Calculated properties

With GFN1-xTB (tight binding), we obtain for rhombohedral Al5NP4 in R3m a wavenumber of the lowest-lying optical phonon at the Brillouin zone centre (negative if imaginary) of 63.44 cm^-1. With r2SCAN, we obtain for tetragonal LiTi2As3 in P-4m2 a wavenumber of the lowest-lying optical phonon at the Brillouin zone centre (negative if imaginary) of 81.34 cm^-1. Calculations on Ta2Co2Ir3Rh in Fmmm with PBEsol yield a wavenumber of the lowest-lying optical phonon at the Brillouin zone centre (negative if imaginary) of 68.37 cm^-1. With r2SCAN+D3(BJ), we obtain for Cd2Sc3InO8 in R-3m a wavenumber of the lowest-lying optical phonon at the Brillouin zone centre (negative if imaginary) of 105.5 cm^-1, a ⟨ε∞⟩ of 4.188, a mean long-wavelength refractive index of 2.046 and a birefringence (ne − no) of 0.005. With HSE06+D3, we obtain for XeF2 in I4/mmm a wavenumber of the lowest-lying optical phonon at the Brillouin zone centre (negative if imaginary) of 100.9 cm^-1. Calculations on monoclinic GaTe in C2/m (+4.5% uniaxial deformation along [010]) with rVV10 yield a wavenumber of the lowest-lying optical phonon at the Brillouin zone centre (negative if imaginary) of 38.21 cm^-1. Calculations on γ-InSe (+3.38% shear deformation between [1-100] and [11-20]) with HSE06+D3 yield a wavenumber of the lowest-lying optical phonon at the Brillouin zone centre (negative if imaginary) of 39.68 cm^-1. Calculations on tetragonal Na2CuNbS4 in I-42m with PET-OMat-S (machine-learned potential) yield a wavenumber of the lowest-lying optical phonon at the Brillouin zone centre (negative if imaginary) of 76.22 cm^-1. Calculations on PbCr2I6 in C2/m with r2SCAN+rVV10 yield a wavenumber of the lowest-lying optical phonon at the Brillouin zone centre (negative if imaginary) of -64.22 cm^-1. Calculations on tetragonal NiZn2Si in I-4m2 (at the lattice parameters of NiCu2Si) with PBEsol yield a wavenumber of the lowest-lying optical phonon at the Brillouin zone centre (negative if imaginary) of 185.0 cm^-1. With HSE06, we obtain for Mn2OsSi in F-43m (remark: not the ground state) a wavenumber of the lowest-lying optical phonon at the Brillouin zone centre (negative if imaginary) of 156.9 cm^-1. Calculations on orthorhombic La2Ag3Si in Pmm2 with r2SCAN (remark: doubtful: it relaxed to a cell whose proportions differ from the given one's by over 8%) yield a wavenumber of the lowest-lying optical phonon at the Brillouin zone centre (negative if imaginary) of 49.78 cm^-1.